DFT results

With r2SCAN, we obtain for Th₂C (No. 59) a density of 10.96 g/cm³, a cohesive energy of 6.77 eV/atom and a states at Fermi level of 0.775 per eV per atom.
Calculations on Ba₆LiSbN₂ (No. 187) with r2SCAN+rVV10 yield a formation energy of -0.72 eV per atom.